DFT results

With r2SCAN with HSE06 band edges, we obtain for Be$_5$Au/silicon(111) (remark: this method failed its lab check) an n-SBH of 0.67 eV and a p-SBH of 0.45 eV. Calculations on the a-Dy$_{0.9}$Zr$_{0.1}$O$_{1.55}$–gallium nitride interface with r2SCAN with hybrid band edges (remark: a learned potential made the glass; this method failed a lab check: barrier for electrons; 4f levels left out) yield a conduction band step from GaN to Dy$_{0.9}$Zr$_{0.1}$O$_{1.55}$ of 1.118 eV. Calculations on nickel monosilicide/gallium nitride (000$\bar{1}$) with r2SCAN with HSE06 band edges (remark: this method failed its lab check) yield an n-SBH of -0.38 eV and a p-SBH of 3.53 eV. Calculations on 1L palladium diselenide on a titanium ditelluride electrode with r2SCAN+rVV10 with HSE06 band edges (remark: this method failed a lab check: a barrier's change between two contacts, against spectra) yield an n-SBH of 1.267 eV and a p-SBH of 0.978 eV. Calculations on molybdenum disilicide/silicon(001), with Ti segregated at the interface with r2SCAN with HSE06 band edges (remark: this method failed its lab check) yield an n-SBH of 0.55 eV and a p-SBH of 0.57 eV. With r2SCAN+rVV10 with HSE06 band edges, we obtain for rhombohedral La$_4$Ti$_3$O$_{12}$(10$\bar{1}$4) contacted by face-centered cubic actinium(100) (remark: this method failed a lab check: a barrier's change between two metals on one substrate) an n-SBH of 0.48 eV and a p-SBH of 4.02 eV. Calculations on rhombohedral germanium telluride (11$\bar{2}$0) contacted by β-DyH$_2$(110) with r2SCAN+rVV10 with HSE06 band edges (remark: this method failed a lab check: a barrier's change between two metals on one substrate; 4f levels left out) yield an n-SBH of 0.31 eV. With r2SCAN with HSE06 band edges, we obtain for hafnium disilicide/cadmium sulfide (10$\bar{1}$0) (remark: this method failed a lab check: a barrier's change between two contacts on one III–V crystal; this method failed a lab check: a barrier's change between two nitrides or other such compounds on Si or Ge) an n-SBH of 0.12 eV and a p-SBH of 2.04 eV. Calculations on baddeleyite-structured hafnium oxide (001) covered by chromium(110) with r2SCAN+rVV10 with HSE06 band edges yield an n-SBH of 1.55 eV. Experiment gives Ni on InP a Schottky barrier for electrons of 0.32 eV (300 K, n-type; average where reported values spread) and a Schottky barrier for holes of 0.9 eV ((100) face, 300 K, p-type, chemically etched surface, I-V). With r2SCAN with HSE06 band edges, we obtain for Ni on InP(001) (remark: this method failed a lab check: a barrier's change between two contacts on one III–V crystal; this method failed a lab check: a barrier's change between two nitrides or other such compounds on Si or Ge) an n-SBH of 0.31 eV and a p-SBH of 1.03 eV. Calculations on monolayer MoSSe (S side down) on Ti2CCl2 with r2SCAN+rVV10 with HSE06 band edges (remark: this method failed a lab check: a barrier's change between two contacts, against spectra) yield an n-SBH of 0.348 eV and a p-SBH of 1.599 eV. With r2SCAN with HSE06 band edges, we obtain for Ca$_5$Si$_3$/silicon(111), with Ga segregated at the interface (remark: this method failed its lab check) an n-SBH of 0.74 eV and a p-SBH of 0.38 eV. Calculations on hexagonal molybdenum disulfide (0001) contacted by hexagonal magnesium(0001) with r2SCAN+rVV10 with HSE06 band edges (remark: this method failed a lab check: a barrier's change between two metals on one substrate) yield an n-SBH of 0.49 eV and a p-SBH of 0.96 eV. With r2SCAN with hybrid band edges, we obtain for the a-Nb$_{0.6}$Si$_{0.4}$O$_{2.3}$–germanium interface (remark: a learned potential made the glass; this method failed its lab check) a conduction band step from Ge to Nb$_{0.6}$Si$_{0.4}$O$_{2.3}$ of 1.628 eV and a valence band step from Nb$_{0.6}$Si$_{0.4}$O$_{2.3}$ to Ge of 3.892 eV. Calculations on chromium/Ga$_2$AsSb(001) with r2SCAN with HSE06 band edges (remark: this method failed a lab check: a barrier's change between two contacts on one III–V crystal; this method failed a lab check: a barrier's change between two nitrides or other such compounds on Si or Ge) yield an n-SBH of 0.15 eV and a p-SBH of 0.26 eV. With r2SCAN with HSE06 band edges, we obtain for YAs on 6H-SiC(0001) (remark: this method failed its lab check) an n-SBH of 1.43 eV and a p-SBH of 1.48 eV. With r2SCAN+rVV10 with HSE06 band edges, we obtain for Ag(111) on MgF2(100) (rutile structure) an n-SBH of 2.51 eV. With r2SCAN+rVV10 with HSE06 band edges, we obtain for polar orthorhombic hafnia-structured hafnium oxide (110) covered by palladium(111) an n-SBH of 3.46 eV. With r2SCAN with HSE06 band edges, we obtain for α-FeSi2 on diamond(001) (remark: this method failed its lab check) an n-SBH of 4.08 eV and a p-SBH of 1.22 eV. With r2SCAN with HSE06 band edges, we obtain for titanium carbide/silicon(001) (remark: this method failed its lab check) an n-SBH of 0.24 eV and a p-SBH of 0.88 eV. With r2SCAN with hybrid band edges, we obtain for the a-Tm$_{0.6}$Al$_{0.4}$O$_{0.91}$N$_{0.39}$–InGaAs$_2$ interface (remark: a learned potential made the glass; this method failed its lab check; 4f levels left out) a conduction band step from InGaAs$_2$ to Tm$_{0.6}$Al$_{0.4}$O$_{0.91}$N$_{0.39}$ of 2.211 eV and a valence band step from Tm$_{0.6}$Al$_{0.4}$O$_{0.91}$N$_{0.39}$ to InGaAs$_2$ of 1.447 eV. With r2SCAN+rVV10 with HSE06 band edges, we obtain for cubic perovskite rubidium germanium iodide (110) contacted by tetragonal tin(100) (remark: this method failed a lab check: a barrier's change between two metals on one substrate) an n-SBH of 0.33 eV and a p-SBH of 0.03 eV. With r2SCAN+rVV10 with HSE06 band edges, we obtain for orthorhombic yttrium fluoride (010) contacted by tetragonal titanium diantimonide (101) (remark: this method failed a lab check: a barrier's change between two metals on one substrate) an n-SBH of 3.34 eV and a p-SBH of 6.97 eV. With r2SCAN with HSE06 band edges, we obtain for ScZn/4H-SiC(000$\bar{1}$) (remark: this method failed its lab check) an n-SBH of 1.24 eV and a p-SBH of 1.90 eV. Calculations on triclinic HZO(001) [baddeleyite (001)] contacted by marcasite-type nickel diantimonide (010) with r2SCAN+rVV10 with HSE06 band edges (remark: this method failed a lab check: a barrier's change between two metals on one substrate) yield an n-SBH of 1.52 eV and a p-SBH of 3.85 eV. Calculations on HfW$_2$/cadmium sulfide (10$\bar{1}$0) with r2SCAN with HSE06 band edges (remark: this method failed its lab check) yield an n-SBH of 0.28 eV and a p-SBH of 1.88 eV. Calculations on Cmcm ZrSi(010) on I-4 Cu2ZnSnSe4(100) with r2SCAN+rVV10 with HSE06 band edges (remark: this method failed a lab check: a barrier's change between two metals on one substrate) yield an n-SBH of 0.12 eV and a p-SBH of 0.65 eV. Calculations on silicon carbide (110) [F$\bar{4}$3m] contacted by monoclinic niobium ditelluride (20$\bar{1}$) with r2SCAN+rVV10 with HSE06 band edges (remark: this method failed a lab check: a barrier's change between two metals on one substrate) yield an n-SBH of 0.50 eV and a p-SBH of 1.72 eV. Calculations on TiCr$_2$/AlGaN$_2$(000$\bar{1}$) with r2SCAN with HSE06 band edges (remark: this method failed its lab check) yield an n-SBH of 1.10 eV and a p-SBH of 3.08 eV. Calculations on hexagonal molybdenum disulfide (0001) contacted by MgCu2-type YNi$_2$(111) with r2SCAN+rVV10 with HSE06 band edges (remark: this method failed a lab check: a barrier's change between two metals on one substrate) yield an n-SBH of 0.57 eV and a p-SBH of 0.88 eV. Calculations on ZrPt3 on Si(111) with r2SCAN with HSE06 band edges (remark: this method failed its lab check) yield an n-SBH of 0.61 eV and a p-SBH of 0.51 eV. Calculations on platinum monogermanide/gallium phosphide (110) with r2SCAN with HSE06 band edges (remark: this method failed a lab check: a barrier's change between two contacts on one III–V crystal; this method failed a lab check: a barrier's change between two nitrides or other such compounds on Si or Ge) yield an n-SBH of 1.59 eV and a p-SBH of 0.64 eV.